Within r²SCAN, HfNbB4 (space group Immm) is found to have a Hf 5d electron count per atom (filled states) of 3.0, a DOS-weighted average of E − E_F over occupied Hf 5d states of -4.86 eV, a Nb 4d electron count per atom (filled states) of 4.1, a DOS-weighted average of E − E_F over occupied Nb 4d states of -4.26 eV, a B 2p electron count per atom (filled states) of 2.5 and a DOS-weighted average of E − E_F over occupied B 2p states of -5.88 eV.
SnVCl6 (space group No. 163) was studied in r²SCAN+U+rVV10 shifted to the HSE06 gap, where its refractive index n (λ → ∞) equals 1.98, its high-frequency dielectric constant equals 3.90, its index of refraction n for 589 nm light equals 2.46, its optical birefringence (λ → ∞) equals 0.188, its optical birefringence at 589 nm equals 0.817 and its energy at which direct absorption first reaches 1 per micrometre equals 2.08 eV.